When Ce4N2Te2Se (C2/m) is calculated with r2SCAN+rVV10, the electrons per atom (filled shells, Ce 5d) is 1.6, the band centre from the Fermi level (filled shells, Ce 5d) is -3.43 eV, the electrons per atom (filled shells, Ce 4f) is 1.2, the band centre from the Fermi level (filled shells, Ce 4f) is -0.57 eV, the electrons per atom (filled shells, N 2p) is 3.8 and the band centre from the Fermi level (filled shells, N 2p) is -3.00 eV.